HSE06+D3(BJ) run on TaHf2S4Se2 in Cm finished: mean density of states in a window of roughly ±0.4 eV centred on EF = 0.339 states/eV per atom